crystal & system & method & remark & co-adsorption energy, both molecules, before reaction (negative = bound) [eV] & overall reaction energy ΔE (isolated reactants → isolated products) [eV] & pre-desorption reaction energy E$_{rxn}$ (vs. separated reactants) [eV] & energy change on desorption of the product molecule (adsorbed → gas) [eV] \\
\hline
(101) surface of α-cristobalite SiO$_{2}$ with 4.9 Q³ silanols per nm² & reaction O-H* + BCl3 + pyridine → O-BCl2* + pyridine·HCl (first ligand exchange), lateral cell size 1.63 nm² & HSE06-D3(BJ)//r²SCAN+rVV10 & not checked against measurements & -2.38 & -1.19 & -2.65 & 1.47 \\